First-principles data

According to PBEsol+SOC, MnRu5Al4 (P4/mmm) has a magnetic moment per atom of 0.22 μB/atom.